| compound | symmetry | case | theory | result | measured |
|---|---|---|---|---|---|
| Sn2ZnIr2 | P-4c2, no. 116 | - | r2SCAN | formation energy -0.2 eV atom⁻¹ | - |
| Sb2TeSe2 | R3m, no. 160 | - | r²SCAN+rVV10 | net magnetization 0.0 μ_B/atom | - |
| CdTe3(3 1 0) slab | Im-3m, no. 229 | - | r²SCAN+rVV10 | γ_surf 0.4 J m-2 | - |
| ordered Ta0.5Nb0.5N | P-6m2, no. 187 | - | r2SCAN | density 11.58 g cm⁻³; energy relative to competing phases 15 meV per atom; cohesive energy E_c 7.30 eV atom⁻¹; DOS at the Fermi level 0.04 per eV per atom | - |
| NbKS2 | R3m, no. 160 | - | DD-r²SCANH with spin-orbit coupling | calculated electronic band gap 1.2 eV | - |
| MnGeO4 | Pmn21, no. 31 | - | r2SCAN | V/N 9 Å3/atom | - |
| Ti2ScB6 | P6/mmm, no. 191 | - | phonons alone in PBEsol, at 300 K | electron mean free path at 300 K 22.2 nm | - |
| Sn3Ir2 | P-3m1, no. 164 | - | r²SCAN, from the Fermi surface | mean free-carrier plasma frequency ω_pl 4.37 eV | - |
| α-tin monoxide | - | - | HSE06+D3 | density 6.81 g cm⁻³; energy relative to competing phases 59 meV per atom | density 6.25 g/cm³ (tetragonal, PbO (red) type) |
| GaMgLuO4 | R3m, no. 160 | temperature: 300 | Boltzmann equation in PET-MAD, on a structure that the potential relaxed and DFT didn't | Tr(κ_L)/3 at 300 K (BTE, ML interatomic potential) 15.37 W m⁻¹ K⁻¹; phonon thermal conductivity in the direction of highest conductivity at 300 K from Boltzmann transport calculations with an ML potential 16.05 W m⁻¹ K⁻¹; lowest directional lattice thermal conductivity at 300 K from the Boltzmann transport equation with a machine-learning interatomic potential 14.02 W m⁻¹ K⁻¹; highest-to-lowest directional ratio of lattice thermal conductivity κ_l at 300 K obtained by solving the BTE with a machine learning potential (MLP) 1.14; average isotopically pure lattice thermal conductivity at 300 K (BTE, machine-learning potential) 15.45 W m⁻¹ K⁻¹; average fractional linewidth Γ/ω at T = 300 K from the phonon BTE with an ML potential 1.90 % | - |
| Zn2HgK2SiTe6(1 1 -1) slab | C2/c, no. 15 | - | r2SCAN | γ_surf 0.2 J m-2 | - |
| TcMo2(10-10) slab | P-3m1, no. 164 | - | r²SCAN+rVV10 | WF 4.3 eV | - |